* β-Si3N4 (0001) with surface densities of 6.0 nm⁻² for NH2 and 6.0 nm⁻² for NH, surface Si atom (bonded to 3 N, and to O of the adsorbate; 1.4 Å below the adsorbate-free surface's top heavy atom) beside reacted MeCHO (turned into C2H6NO (with NH2 from the slab, on Si)), coverage = 0.67/nm2: r²SCAN+rVV10 (remark: other products may be lower) shortest Si–N bond length 1.71 Å, longest Si–N bond length 1.73 Å, surface–adsorbate Si–O bond length 1.65 Å